Simulation summary

CuRhP [P-62m], on the lattice of CuCoP
functional: DFT-PBE
mean distance to the nearest neighbour: 2.329 Å
mean distance from the Rh site to its 11 nearest neighbours: 2.549 Å

MoRuPt4Si6 [Pm], +2.25% shear strain between [010] and [001]
functional: DFT-PBEsol
mean distance to the nearest neighbour: 2.419 Å
shortest distance from Pt to its first shell of neighbours: 2.360 Å
longest distance from Pt to its first shell of neighbours: 2.953 Å

TaNb3V2C3 [Cm], +2.25% shear strain between [001] and [010]
functional: DFT-PBEsol
mean distance to the nearest neighbour: 2.083 Å
shortest distance from Nb to its first shell of neighbours: 2.131 Å
longest distance from Nb to its first shell of neighbours: 2.215 Å

ordered Ga0.75Al0.25As [Amm2], uniaxial [001] strain of -4.5%, laterally clamped
functional: DFT-PBE
mean distance to the nearest neighbour: 2.453 Å
shortest distance from Ga to its first shell of neighbours: 2.458 Å
longest distance from Ga to its first shell of neighbours: 2.463 Å